Calculated properties

SrPt5 (P6/mmm) (-1.2% biaxial strain in the (10-10) plane) was studied in r²SCAN, where its frequency of the lowest Γ-point optical mode (negative values denote imaginary frequencies) equals 67.13 cm^-1. BaSrAgGe (R3m) was studied in PET-MAD-S 1.6 (machine-learned potential), where its frequency of the lowest Γ-point optical mode (negative values denote imaginary frequencies) equals 67.38 cm^-1.